HSE03 predicts that the (110) BeCdO2 surface (space group I-42d, #122) (6.5 Å slab) has a valence band maximum below the vacuum level of 6.52 eV.
r2SCAN gives a neutral vanadium-site vacancy in V6RhGa (space group Pm-3, #200) (cell size N_atoms = 32) an average outward breathing displacement of the defect's nearest neighbours of -0.012 Å and a largest displacement magnitude among host-lattice atoms of 0.129 Å.